{"compound": "intermetallic Ti2VSn", "space_group": "P4/mmm, No. 123", "system": "(110) slab, t_film = 7.0 Å", "method": "DFT-PBEsol", "E_surf [J/m^2]": 1.76}
{"compound": "BiKSSe", "space_group": "R3m, No. 160", "system": "(11-20) slab, t_film = 8.3 Å", "method": "PET-OMAD-S+D3(BJ) (machine-learned potential)", "E_surf [J/m^2]": 0.62}
{"compound": "manganese antimonide MnSb2", "space_group": "Pa-3, No. 205", "system": "(111) slab, t_film = 7.5 Å", "method": "CHGNet 0.3.0 (machine-learned potential)", "E_surf [J/m^2]": 0.38}
{"compound": "intermetallic Y4RhNi", "space_group": "C2/c, No. 15", "system": "(001) slab, t_film = 7.6 Å", "method": "r2SCAN+rVV10", "E_surf [J/m^2]": 1.30}
{"compound": "Rb2Se5Si2", "space_group": "C2/c, No. 15", "system": "(010) slab, t_film = 8.0 Å", "method": "DFT (r2SCAN)", "remark": "doubtful: it includes the strain energy of another functional's geometry", "E_surf [J/m^2]": 0.11}
{"compound": "IrCo2Cu2Al5", "space_group": "C2/m", "system": "(010) surface, 4.0 Å film", "method": "BLYP", "remark": "doubtful: it includes the strain energy of another functional's geometry", "E_surf [J/m^2]": 1.30}
{"compound": "BaPt2As2", "space_group": "I4/mmm", "system": "(100) surface, 8.9 Å film", "method": "hybrid DFT (HSE06)", "remark": "doubtful: it includes the strain energy of another functional's geometry", "E_surf [J/m^2]": 0.80}
{"compound": "intermetallic NbVFe2", "space_group": "P4/mmm, No. 123", "system": "(110) slab, t_film = 3.9 Å", "method": "DFT (r2SCAN)", "remark": "doubtful: it includes the strain energy of another functional's geometry", "E_surf [J/m^2]": 2.33}